a lone Cr adatom on stepped Ir(111) at the B step (triangular microfacet) was studied in transition-state theory on RPBE with r2SCAN+rVV10's prefactor (remark: the same calculation in r2SCAN+rVV10 missed its lab check on barriers), where its hop frequency per pathway on the terrace at 25 °C equals 2.7e+09 s⁻¹, its hop frequency per pathway on the terrace at 100 °C equals 1e+10 s⁻¹, its hop frequency per pathway on the terrace at 250 °C equals 5e+10 s⁻¹ and its hop frequency per pathway on the terrace at 400 °C equals 1.2e+11 s⁻¹.
Within transition-state theory on RPBE with r2SCAN+rVV10's prefactor, a single Nb adatom at a close-packed step of W(110) (remark: the same calculation in r2SCAN+rVV10 missed its lab check on barriers) is found to have a hop frequency per pathway on the terrace at 25 °C of 21 s⁻¹, a hop frequency per pathway on the terrace at 100 °C of 3300 s⁻¹, a hop frequency per pathway on the terrace at 250 °C of 1e+06 s⁻¹ and a hop frequency per pathway on the terrace at 400 °C of 2.6e+07 s⁻¹.
a single Ni adatom at an A step (with a square microfacet) of Ti(0001) was studied in transition-state theory on RPBE with PBEsol's prefactor (remark: the same calculation in r2SCAN+rVV10 missed its lab check on barriers), where its hop frequency per pathway on the terrace at 25 °C equals 3e+09 s⁻¹, its hop frequency per pathway on the terrace at 100 °C equals 1.2e+10 s⁻¹, its hop frequency per pathway on the terrace at 250 °C equals 5.7e+10 s⁻¹ and its hop frequency per pathway on the terrace at 400 °C equals 1.4e+11 s⁻¹.
Within transition-state theory on PBEsol, a single Bi adatom at a close-packed step of Nb(110) (remark: the same calculation in r2SCAN+rVV10 missed its lab check on barriers) is found to have a hop frequency per pathway on the terrace at 25 °C of 1.9e+07 s⁻¹, a hop frequency per pathway on the terrace at 100 °C of 1.7e+08 s⁻¹, a hop frequency per pathway on the terrace at 250 °C of 2.2e+09 s⁻¹ and a hop frequency per pathway on the terrace at 400 °C of 8.8e+09 s⁻¹.
a lone Fe adatom at a square-microfaceted A step on Os(0001) was studied in transition-state theory on r2SCAN+rVV10 (remark: this method missed its lab check on barriers), where its hop frequency per pathway on the terrace at 25 °C equals 4.2e+07 s⁻¹, its hop frequency per pathway on the terrace at 100 °C equals 4e+08 s⁻¹, its hop frequency per pathway on the terrace at 250 °C equals 5.2e+09 s⁻¹ and its hop frequency per pathway on the terrace at 400 °C equals 2.1e+10 s⁻¹.
a single Mg adatom at a B step (with a triangular microfacet) of Pd(111) was studied in transition-state theory on RPBE with PBEsol's prefactor (remark: the same calculation in r2SCAN+rVV10 missed its lab check on barriers; the slab's magnetism may be an artefact; only a scale, as the barrier is under 3 kT), where its hop frequency per pathway on the terrace at 100 °C equals 2.4e+11 s⁻¹, its hop frequency per pathway on the terrace at 250 °C equals 4.9e+11 s⁻¹ and its hop frequency per pathway on the terrace at 400 °C equals 7.3e+11 s⁻¹.
a single Ti adatom at an A step (with a square microfacet) of Ag(111) was studied in transition-state theory on r2SCAN+rVV10 (remark: this method missed its lab check on barriers; the adatom is metastable, as it's lower once it enters or rearranges the surface; only a scale, as the barrier is under 3 kT), where its hop frequency per pathway on the terrace at 25 °C equals 1.4e+12 s⁻¹, its hop frequency per pathway on the terrace at 100 °C equals 1.4e+12 s⁻¹, its hop frequency per pathway on the terrace at 250 °C equals 1.5e+12 s⁻¹ and its hop frequency per pathway on the terrace at 400 °C equals 1.6e+12 s⁻¹.
a single Ni adatom at a close-packed step of Ta(110) was studied in transition-state theory on PBEsol (remark: the same calculation in r2SCAN+rVV10 missed its lab check on barriers), where its hop frequency per pathway on the terrace at 25 °C equals 2900 s⁻¹, its hop frequency per pathway on the terrace at 100 °C equals 170000 s⁻¹, its hop frequency per pathway on the terrace at 250 °C equals 1.7e+07 s⁻¹ and its hop frequency per pathway on the terrace at 400 °C equals 2.2e+08 s⁻¹.
a single Ru adatom at a B step (with a triangular microfacet), with Ni in every third site of its edge, of Ru(0001) was studied in transition-state theory on RPBE with PBEsol's prefactor (remark: the same calculation in r2SCAN+rVV10 missed its lab check on barriers; functionals disagree on its spin; the added element's arrangement is assumed), where its hop frequency per pathway on the terrace at 25 °C equals 15 s⁻¹, its hop frequency per pathway on the terrace at 100 °C equals 2800 s⁻¹, its hop frequency per pathway on the terrace at 250 °C equals 1.1e+06 s⁻¹ and its hop frequency per pathway on the terrace at 400 °C equals 3.2e+07 s⁻¹.
a single tantalum adatom at a close-packed step of Rh(100) was studied in transition-state theory on RPBE with PBEsol's prefactor (remark: the same calculation in r2SCAN+rVV10 missed its lab check on barriers), where its hop frequency per pathway on the terrace at 25 °C equals 1e-10 s⁻¹, its hop frequency per pathway on the terrace at 100 °C equals 3.1e-06 s⁻¹, its hop frequency per pathway on the terrace at 250 °C equals 0.40 s⁻¹ and its hop frequency per pathway on the terrace at 400 °C equals 270 s⁻¹.
a single iridium adatom at a close-packed step of Ni(100) was studied in transition-state theory on r2SCAN+rVV10 with RPBE's prefactor (remark: this method missed its lab check on barriers; the adatom is metastable, as it's lower once it enters or rearranges the surface), where its hop frequency per pathway on the terrace at 25 °C equals 3.7e-08 s⁻¹, its hop frequency per pathway on the terrace at 100 °C equals 0.00035 s⁻¹, its hop frequency per pathway on the terrace at 250 °C equals 12 s⁻¹ and its hop frequency per pathway on the terrace at 400 °C equals 4000 s⁻¹.
a lone Mg adatom on stepped Pt(111) at the B step (triangular microfacet) was studied in transition-state theory on PBEsol (remark: the same calculation in r2SCAN+rVV10 missed its lab check on barriers; only a scale, as the barrier is under 3 kT), where its hop frequency per pathway on the terrace at 250 °C equals 1.8e+11 s⁻¹ and its hop frequency per pathway on the terrace at 400 °C equals 3.4e+11 s⁻¹.
a lone Ru adatom at a square-microfaceted A step on Au(111) was studied in transition-state theory on PBEsol with r2SCAN+rVV10's prefactor (remark: the same calculation in r2SCAN+rVV10 missed its lab check on barriers; the adatom is metastable, as it's lower once it enters or rearranges the surface; only a scale, as the barrier is under 3 kT), where its hop frequency per pathway on the terrace at 400 °C equals 1.6e+11 s⁻¹.
Within transition-state theory on RPBE, a single Bi adatom at a close-packed step of fcc Co(100) (remark: the same calculation in r2SCAN+rVV10 missed its lab check on barriers) is found to have a hop frequency per pathway on the terrace at 25 °C of 25000 s⁻¹, a hop frequency per pathway on the terrace at 100 °C of 890000 s⁻¹, a hop frequency per pathway on the terrace at 250 °C of 5.3e+07 s⁻¹ and a hop frequency per pathway on the terrace at 400 °C of 5.2e+08 s⁻¹.
Within transition-state theory on PBEsol with r2SCAN+rVV10's prefactor, a lone Ag adatom at a square-microfaceted A step on Zn(0001) (remark: the same calculation in r2SCAN+rVV10 missed its lab check on barriers; only a scale, as the barrier is under 3 kT) is found to have a hop frequency per pathway on the terrace at 25 °C of 1.2e+12 s⁻¹, a hop frequency per pathway on the terrace at 100 °C of 1.2e+12 s⁻¹, a hop frequency per pathway on the terrace at 250 °C of 1.2e+12 s⁻¹ and a hop frequency per pathway on the terrace at 400 °C of 1.3e+12 s⁻¹.